Compound & Symmetry & System & Functional & Remark & Result \\
\hline
Al3GeTe2 & P3m1 & - & DFT-r2SCAN & - & volume 29 Å³ per atom \\
AgMo$_{4}$B$_{4}$Sb & I$\bar{4}$2m, tetragonal & - & DFT-PBEsol & - & net moment 0.0 μB per atom \\
sodium protactinium bromide Na$_{2}$PaBr$_{6}$ & Pnnm, orthorhombic & - & r2SCAN+rVV10 & - & energy of formation -1.7 eV per atom \\
NaTmZrSe4 & P2/c & - & r2SCAN+rVV10 & - & bulk modulus 34 GPa \\
rubidium potassium copper phosphide RbKCuP & Pbcm, orthorhombic & - & r2SCAN+rVV10 & - & density 3.38 g/cm³; energy above competing phases 2 meV/atom; cohesive energy 2.77 eV/atom \\
3R-MoSe2 & R3m & (0001) surface & r2SCAN+rVV10 & - & surface energy 0.2 J/m² \\
BiSn$_{12}$Cd$_{6}$Mg$_{6}$P$_{23}$(001) slab & P1, triclinic & - & DFT-r2SCAN & may be polar & surface energy 0.7 J/m² \\
cesium neodymium telluride CsNd$_{3}$Te$_{4}$ & P6$_{3}$/mmc, hexagonal & - & r2SCAN+rVV10 & - & mean surface energy of the equilibrium shape 0.58 J/m²; share of the equilibrium shape on its main form of face 51 %; flatness of the equilibrium shape 1.3; elongation of the equilibrium shape 1; sphericity of the equilibrium shape 0.91; formation energy of a 5 nm particle -1.515 eV per atom \\
Re3Pt9B4 & P-62m & - & DFT-r2SCAN & - & bulk modulus 265 GPa \\
Al$_{4}$La$_{4}$BaLi$_{10}$SiO$_{20}$ & Cm, monoclinic & site: La1 & a calculation of Ce³⁺'s light (r2SCAN+U ΔSCF and a learned potential's force constants) & - & width of each of Ce³⁺'s two emission bands at 300 K 223 meV \\
yttrium hafnium nitride YHfN$_{2}$ & I4$_{1}$/amd, tetragonal & - & DFT-r2SCAN & - & surface energy of the lowest termination of the easiest face 1.32 J/m²; work function of the lowest termination of the easiest face 1.81 eV \\
Ta$_{2}$AlInLa$_{2}$O$_{10}$ & C2/c, monoclinic & - & DFT-r2SCAN & - & volume 14 Å³ per atom \\
monoclinic WFeSr$_{2}$O$_{6}$(011) slab & - & - & DFT-r2SCAN & - & surface energy 1.0 J/m² \\
AgY$_{2}$PO$_{2}$ & P6$_{3}$/mmc, hexagonal & - & DFT-r2SCAN & - & net moment 0.0 μB per atom \\
LiAlSiTe4 & I-4 & - & r2SCAN+rVV10 & - & energy of formation -0.5 eV per atom \\
strontium calcium cadmium oxide SrCa$_{5}$Cd$_{2}$O$_{8}$ & Cmmm, orthorhombic & (101)-oriented surface & DFT-r2SCAN & - & surface energy 0.7 J/m² \\